1. tetragonal Sr2Nb5O9(001)/cubic BeSe(100) stack: r2SCAN+rVV10 shortest film–substrate distance 1.58 angstrom, interface dipole -2.06 eV
2. body-centered tetragonal In(001)/tetragonal NiSi3P4(100) stack: r2SCAN+rVV10 (remark: this method failed a lab check: work of separation) work of separation W_sep 1.32 J/m2
3. cubic ZnAl2O4(100)/cubic CoO(100) stack: r2SCAN+rVV10 work of separation W_sep 1.81 J/m2, shortest film–substrate distance 1.76 angstrom, interface dipole 1.19 eV
4. monolayer phosphorene on PtTe2: r2SCAN+rVV10 rigid work of separation 0.323 J/m2, interlayer spacing at the contact 3.42 angstrom, contact work function 4.38 eV, change in vacuum level upon adsorption of the 2D material 0.120 eV
5. Rh2YSi (P63/mmc): r²SCAN magnetic moment per atom 0.00 μB/atom
6. ZrTl2O3 (Pnma): r²SCAN ρ 8.45 g/cm³, cohesive energy (E_coh) 5.26 eV atom⁻¹
7. PtSb/SiO2: r²SCAN (remark: a learned potential made the glass) effective work function (EWF) 4.43 eV, workfunction of the detached gate metal 4.46 eV, unrelaxed work of adhesion 0.032 J/m2
8. monoclinic ZrS3(001) deposited on β-K2SO4(010): r2SCAN+rVV10 with HSE06 band edges barrier height for holes going from ZrS3 to K2SO4 0.983 eV, barrier height for electrons going from K2SO4 to ZrS3 -4.63 eV
9. P63/mmc Ru(10-10) on P4/nmm SrTiN2(001): r2SCAN+rVV10 shortest film–substrate distance 2.02 angstrom, interface dipole 3.32 eV
10. tetragonal AlGaAs2(100) [zincblende (110)] deposited on cubic ZrO2(110): r2SCAN+rVV10 with HSE06 band edges barrier height for holes going from AlGaAs2 to ZrO2 3.47 eV, barrier height for electrons going from ZrO2 to AlGaAs2 0.221 eV
11. interface of KTaO3 with Sr0.5Ca0.5Sn0.25Ti0.75O3, pseudomorphic on K0.5Ag0.5TaO3(001): a dielectric-dependent hybrid + SOC (remark: this method failed a lab check: barrier for electrons) barrier height for electrons going from KTaO3 to Sr0.5Ca0.5Sn0.25Ti0.75O3 0.198 eV
12. hexagonal WS2(0001) deposited on triclinic Ca2V2O7(001): r2SCAN+rVV10 with HSE06 band edges barrier height for holes going from WS2 to Ca2V2O7 2.08 eV, barrier height for electrons going from Ca2V2O7 to WS2 -0.924 eV
13. Fm-3m Pb(100) on P-4m2 Si3Ge(110) [diamond structure (100)]: r2SCAN+rVV10 shortest film–substrate distance 2.71 angstrom, interface dipole -0.944 eV
14. rhombohedral NiCl2(0001)/cubic Si(111) stack: r2SCAN+rVV10 shortest film–substrate distance 3.35 angstrom
15. β-Ga2O3/β-AlGaO3 on β-Al0.25Ga1.75O3(010): a dielectric-dependent hybrid + SOC (remark: this method failed a lab check: barrier for holes) barrier height for holes going from β-Ga2O3 to β-AlGaO3 0.00822 eV
16. cubic BaF2(110)/wurtz-stannite Cu2MgSiS4(010) stack: r2SCAN+rVV10 work of separation W_sep 0.376 J/m2, shortest film–substrate distance 1.91 angstrom, interface dipole -1.48 eV
17. monoclinic TiS3(001)/rhombohedral SrZrN2(10-14) stack: r2SCAN+rVV10 work of separation W_sep 0.646 J/m2, shortest film–substrate distance 3.01 angstrom, interface dipole 1.77 eV
18. hexagonal Y5Ge3(10-10)/tetragonal Hf3Si2(110) stack: r2SCAN+rVV10 work of separation W_sep 3.28 J/m2, shortest film–substrate distance 2.57 angstrom, contact potential across the interface -1.37 eV
19. Ag in Ni at 600 K: r²SCAN ΔG_seg at grain boundaries -0.625 eV, most negative segregation energy -0.917 eV, volume increase per atom of solute in solid solution 6.73 Å^3
20. cubic TiIr3(111)/rhombohedral PdCoO2(0001) stack: r2SCAN+rVV10 work of separation W_sep 5.46 J/m2, shortest film–substrate distance 2.69 angstrom, contact potential across the interface 0.427 eV
21. tetragonal AgYTe2(101)/SnSe(100) (Pnma) stack, lattice match 2: r2SCAN+rVV10 work of separation W_sep 0.276 J/m2, shortest film–substrate distance 3.24 angstrom, interface dipole 0.00722 eV
22. hexagonal Tc(0001)/monoclinic Al2Ge2O7(110) stack, lattice match 2: r2SCAN+rVV10 shortest film–substrate distance 2.12 angstrom, interface dipole 0.399 eV
23. I4/mcm Ni2B(211) on Cmcm NaAlF4(010): r2SCAN+rVV10 (remark: this method failed a lab check: work of separation) work of separation W_sep 0.411 J/m2
24. cubic NiAl(111)/orthorhombic Si2N2O(110) stack, lattice match 2: r2SCAN+rVV10 (remark: this method failed a lab check: work of separation) work of separation W_sep 2.42 J/m2